| Formula | Symmetry | Method | Remark | Energy of mixing from NbZrO4 and NbSnO4 in the P-4m2 structure [meV/atom] |
|---|---|---|---|---|
| Nb2ZrSnO8 | I-42m | MACE-MPA-0 (machine-learned potential) | doubtful: the cell and its end members may not have kept one structure | -18.42 |